Simulation summary

We ran r2SCAN on an O atom (bonded to 1 In, 1 Ga and 2 Zn; 3.71 Å from the defect) at an O vacancy holding one H (charge +1; as H on metal; the missing O was bonded to 1 Ga and 2 Zn; nearest metals Ga at 1.7 Å, Zn at 1.8 Å, Zn at 2.4 Å, Zn at 3.3 Å and Zn at 3.4 Å) in InGaZnO4 (amorphous, low density, 5.53 g/cm³) (remark: such values missed their lab check; a learned potential made the glass) and found that its C_Q(¹⁷O) is -2.56 MHz and its EFG asymmetry parameter η is 0.80. We ran LDA on w-Al0.67Sc0.33N:La with La at 12.5% of cation sites (zero stress, single Al26Sc16La6N48 SQS, homogeneous polarization switching via the nonpolar h-BN-like phase) (remark: not checked against measurements) and found that its ferroelectric switching energy barrier is 99.1 meV per formula unit, its reaction energy of polarization switching, E_final − E_initial, without dopant rearrangement is 20.1 meV per formula unit and its spontaneous polarization P_s (half the switched charge along c) is 99.6 μC cm⁻².